Compound  Symmetry  Case  Theory  Remark  Result
monoclinic HfO<sub>2</sub>  -  (Lu<sub>Hf</sub> + Lu<sub>Hf</sub>) complex, M<sub>tot</sub> = 1 μ_B at q = -1, M<sub>tot</sub> = 0 μ_B at q = -2, metastable state at q = -1  hybrid DFT (HSE06)  one charge is never the lowest (negative U); the pair isn't bound at some charges  (1−/2−) CTL above the VBM 0.69 eV; (1−/2−) CTL below the CBM 5.03 eV
Si2N2O  Cmc21  Al on Si's site next to N on O's site, in its lowest form at each charge  hybrid DFT (HSE06)  the pair may not be bound; not checked against measurements  (0/1−) CTL above the VBM 1.47 eV; pressure dependence of the (0/-1) level above E<sub>V</sub>, d(E<sub>T</sub> − E<sub>V</sub>)/dP 5 meV/GPa; linear pressure coefficient of E<sub>CBM</sub> − ε(0/-1) 53 meV/GPa
cubic Sc<sub>2</sub>O<sub>3</sub>  Ia-3, #206  (N<sub>O</sub> + N<sub>O</sub>) complex, most favourable atomic arrangement for each defect charge  hybrid DFT (HSE06)  not checked against measurements  (3+/2+) CTL above the VBM 1.74 eV; pressure dependence of the (+3/+2) level above E<sub>V</sub>, d(E<sub>T</sub> − E<sub>V</sub>)/dP -34 meV/GPa; linear pressure coefficient of E<sub>CBM</sub> − ε(+3/+2) 42 meV/GPa
MgZnSe<sub>2</sub> (magnesium zinc selenide)  P-4m2, #115  Ru<sub>i</sub> defect, alloy with an ordered atomic arrangement  DD-RSH-CAM  a lower state may be missing; less sure for a partly filled d or f shell; this method missed its lab check  (2+/1+) CTL above the VBM 1.50 eV; (2+/1+) CTL below the CBM 2.25 eV; (1+/0) CTL above the VBM 2.35 eV; (1+/0) CTL below the CBM 1.40 eV